Calculated properties

- Cd₄CsP₃ in R-3m, no. 166, (11-20) slab, 8.7 Å film: r²SCAN ionization potential (IP) 4.15 eV